We ran DFT-PBE on zinc-blende SnC (F-43m) and found that its ΔE$_{f}$ is 0.75 eV/atom.
We ran PET-OMat-S (machine-learned potential) on SnGeSeTe (Pmn21) (remark: doubtful: it includes the strain energy of another functional's geometry) and found that its ΔE$_{f}$ is -0.25 eV/atom.
When Fe$_{5}$Co$_{6}$Pt$_{2}$Cu (P4mm) is calculated with DFT-PBE (remark: doubtful: it includes the strain energy of another functional's geometry), the ΔE$_{f}$ is -0.04 eV/atom.
We ran DFT-r2SCAN on BePb$_{2}$S$_{2}$Se (P3m1) and found that its ΔE$_{f}$ is -0.56 eV/atom.